DFT results

Formula; Symmetry; Method; Energy of mixing ΔE_mix (reference states: Cs2PbSn2Te4 and Cs2PbGe2Te4, both in space group C2/m) [meV atom⁻¹]
Cs2PbSnGeTe4; Cm; DFT (PBEsol); -3.553